Computed values

- a-InGaZnO₄ at a low density of 5.24 g/cm³, Zn atom (neighbours O at 1.92, 1.95 and 2.34 Å; H at 1.64 Å; nearest metal Zn at 2.64 Å; 1.64 Å from the defect) at interstitial H (charge -1; as H on metal; nearest metals Zn at 1.6 Å, Zn at 1.8 Å, Zn at 3.3 Å, Ga at 3.4 Å and Ga at 3.7 Å): LAK ΔSCF on r2SCAN geometries (remark: not checked against measurements; a learned potential made the glass; usually not the lowest form at this charge; without the cell's charged background, about 0.2 eV higher per unit of positive charge) core-level Zn 2p binding-energy shift (relative to its element's mean in the defect-free film) 0.28 eV